According to r²SCAN+rVV10, SrPd2Bi3 (C2/m) has a plasma frequency of 3.24 eV, a rms Fermi velocity of 5.04 ×10⁵ m/s, a resistivity times mean free path of 25.7 ×10⁻¹⁶ Ω m², a lowest plasma frequency of 2.22 eV, a highest plasma frequency of 3.74 eV and a resistivity times mean free path along best axis of 20.2 ×10⁻¹⁶ Ω m².

At the r2SCAN level, Sr2Ga2Al (C2/m) shows a formation energy of -0.46 eV/atom.